Computed values

Within HSE06, monoclinic Ga6AlInAs7Sb (space group Cm) is found to have a mean distance from Al to its 4 nearest neighbours of 2.481 Å and a mean distance from In to its 4 nearest neighbours of 2.635 Å.